First-principles data

[r2SCAN meta-GGA] Ru-site Ag in amorphous Ru50Ti50, site average (remark: a learned potential made the glass): Ag Bader charge = -0.83 e, volume of the Bader basin of Ag = 19.0 Å³, Ag magnetic moment = 0 μB, nearest-neighbour distance from Ag = 2.63 Å